Within r²SCAN50, SiGe3 (R3m) (-1.5% biaxial strain in the (0001) plane) is found to have a calculated VBM–CBM gap of 2.85 eV. Within rev-vdW-DF2, SiH₄ (I4̄3m) is found to have a calculated VBM–CBM gap of 6.69 eV. Ga2Al2N3P (P3m1) (at 5 GPa) was studied in HSE06, where its calculated VBM–CBM gap equals 0.00 eV. Within HSE06, ordered Cd₀.₈Zn₀.₂Se₀.₂Te₀.₈ (I4̄m2) is found to have a calculated VBM–CBM gap of 1.47 eV.